Compound  Space group  System  Method  Remark  Result
CaNa₂Ge  Fm3̄m, No. 225  -  vdW-DF-C09  -  V/N 23.7 Å³ per atom
SnPb₄S₃Se₂  I4/mmm, No. 139  -  DFT (r2SCAN)  -  median of the optical transition energies 2.880 eV
Ni₃TiSi₂  C2/m, No. 12  -  PET-OMat-S (machine-learned potential)  -  wavenumber of the lowest-lying optical phonon at the Brillouin zone centre (negative if imaginary) 58.83 cm^-1
Ru₃Ti  Pm3̄m, No. 221  -  MS-PBEl  -  enthalpy of formation -0.20 eV per atom
AuSr₂Sb  Fm3̄m, No. 225  -  WC  -  bulk modulus K 43 GPa
InAu₂PdCo  P3m1, No. 156  -  DFT (LDA)  doubtful: it includes the strain energy of another functional's geometry  enthalpy of formation 0.08 eV per atom
FeCdC₂O₆  R3̄, No. 148  ferromagnetic order  hybrid DFT (HSE06)  doubtful: it includes the strain energy of another functional's geometry  enthalpy of formation -1.51 eV per atom
MnK₂I₆  Fm3̄m, No. 225  -  vdW-DF2  -  calculated bandgap energy 0.00 eV
PdFeSe₄  P1̄, No. 2  -  DFT (r2SCAN)  -  crystallographic density Dx 7.352 g/cm³; mean nearest-neighbour distance 2.417 angstrom; unit-cell edge length a 8.440 angstrom; lattice parameter b 8.475 angstrom; cell length c 8.487 angstrom
AgVHf  P4/nmm, No. 129  -  hybrid DFT (HSE06)  -  density of states N(E) averaged over approximately EF ± 0.2 eV 0.737 states/eV per atom
TiNi3Au2  Cmmm  on the lattice of TiPd3Au2  HISS  -  density of states N(E) averaged over approximately EF ± 0.2 eV 0.347 states/eV per atom
Ta3SBr7  Cm  +3% uniaxial strain along [010]  SevenNet-l3i5+D3(BJ) (machine-learned potential)  -  V/N 25.1 Å³ per atom